formula  system  functional  remark  result
bare Cu(111)  Cl atom (in Cl4W; bonded to W, and to Cu of the surface; one of 3 alike) of the adsorbed product of the step WCl5 → WCl4* + Cl*, coverage 1.14 per nm²  r2SCAN ΔSCF on r2SCAN+rVV10 geometries  not checked against measurements; may be in another magnetic state; the product may have lower forms  core-level Cl 2p3/2 binding-energy shift (relative to Cl bonded to H in gaseous HCl, after adding the adsorbate-free surface's work function) -4.44 eV; initial-state part of the Cl 2p3/2 shift (relative to Cl bonded to H in gaseous HCl, after adding the adsorbate-free surface's work function) 0.42 eV; final-state (screening) part of the Cl 2p3/2 shift (relative to Cl bonded to H in gaseous HCl, after adding the adsorbate-free surface's work function) -4.86 eV
OH/H2O-terminated AlN(0001) (3:1, one adsorbate on each top Al atom)  Cl atom (no bond to the surface; accepting 3 H bonds from O) of reacted HCl (split into Cl (with no bond to the surface) and H (on O)), 1.00 nm⁻² coverage  HSE06 ΔSCF on r2SCAN+rVV10 geometries  not checked against measurements; the slab has an unscreened polarization field; the surface is metastable, as it has a lower form; other products may be lower  core-level Cl 2p3/2 binding-energy shift (relative to Cl bonded to H in gaseous HCl) -4.83 eV
adsorbate-free Si(100) with buckled Si-Si dimers in a p(2×2) arrangement  Cl atom (bonded to Si of the surface) of the adsorbed product of the step SiCl3* → SiCl2* + Cl* (earlier: Si2Cl6 dissociates at its bond to SiCl3; SiCl3 = trichlorosilyl), 0.85 nm⁻² coverage  r2SCAN ΔSCF on r2SCAN+rVV10 geometries  not checked against measurements; the product may have lower forms  core-level Cl 2p3/2 binding-energy shift (relative to Cl bonded to Si in gaseous Si2Cl6) -2.46 eV; initial-state part of the Cl 2p3/2 shift (relative to Cl bonded to Si in gaseous Si2Cl6) -0.53 eV; final-state (screening) part of the Cl 2p3/2 shift (relative to Cl bonded to Si in gaseous Si2Cl6) -1.93 eV
hydroxylated (0001) surface of wurtzite ZnO with 5.6 bridging OH groups per nm²  Cl atom (in Cl5Si2; bonded to Si; one of 5 alike) of reacted Si2Cl6 (split into Cl5Si2 (on O) and Cl (on Zn)), 0.92 nm⁻² coverage  PBEsol ΔSCF on r2SCAN+rVV10 geometries  not checked against measurements; the slab has an unscreened polarization field; other products may be lower  core-level Cl 2p3/2 binding-energy shift (relative to Cl bonded to Si in gaseous Si2Cl6) -2.59 eV
adsorbate-free Ge(100) with buckled Ge-Ge dimers in a p(2×2) arrangement  Cl atom (bonded to Ti, and to Ge of the surface) of intact adsorbed TiCl4, 0.78 nm⁻² coverage  PBEsol ΔSCF on r2SCAN+rVV10 geometries  not checked against measurements  core-level Cl 2p3/2 binding-energy shift (relative to Cl bonded to Ti in gaseous TiCl4) -2.26 eV
hydroxylated MgO(111), with 13.1 bridging OH per nm²  Cl atom (in Cl3Ti; bonded to Ti; accepting an H bond from O; Cl-Ti 2.29 Å; one of 2 alike) of the adsorbed product of the step O-H* + TiCl4 → O-TiCl3* + HCl, coverage 1.09 per nm²  r2SCAN ΔSCF on r2SCAN+rVV10 geometries  not checked against measurements; the product may have lower forms  core-level Cl 2p3/2 binding-energy shift (relative to Cl bonded to Ti in gaseous TiCl4) -4.97 eV; initial-state part of the Cl 2p3/2 shift (relative to Cl bonded to Ti in gaseous TiCl4) -4.10 eV; final-state (screening) part of the Cl 2p3/2 shift (relative to Cl bonded to Ti in gaseous TiCl4) -0.87 eV
pristine Rh(111)  Cl atom (in Cl3W; bonded to W) of the adsorbed product of the step WCl4* → WCl3* + Cl* (earlier: WCl5 dissociates at its bond to Cl), 1.01 nm⁻² coverage  r2SCAN ΔSCF on r2SCAN+rVV10 geometries  not checked against measurements; the product may have lower forms  core-level Cl 2p3/2 binding-energy shift (relative to Cl bonded to H in gaseous HCl, after adding the adsorbate-free surface's work function) -4.22 eV; initial-state part of the Cl 2p3/2 shift (relative to Cl bonded to H in gaseous HCl, after adding the adsorbate-free surface's work function) -0.24 eV; final-state (screening) part of the Cl 2p3/2 shift (relative to Cl bonded to H in gaseous HCl, after adding the adsorbate-free surface's work function) -3.98 eV
a-Al2O3 (7.2 F/nm²)  Cl atom (bonded to Ta; Cl-Ta 2.33 Å) of intact adsorbed TaCl5, 0.90 nm⁻² coverage  r2SCAN ΔSCF on r2SCAN+rVV10 geometries  not checked against measurements; one small patch, and a learned potential made the glass; the surface is metastable, as it has a lower form; a bond of the surface opens  core-level Cl 2p3/2 binding-energy shift (relative to Cl bonded to Ta in gaseous TaCl5, a mean over 5 such atoms) -1.21 eV; initial-state part of the Cl 2p3/2 shift (relative to Cl bonded to Ta in gaseous TaCl5, a mean over 5 such atoms) -0.49 eV; final-state (screening) part of the Cl 2p3/2 shift (relative to Cl bonded to Ta in gaseous TaCl5, a mean over 5 such atoms) -0.72 eV